| compound | space group | functional | effective mass of electrons [m_e] |
|---|---|---|---|
| Ta3NbO10 | Amm2 | PBEsol | 0.86 |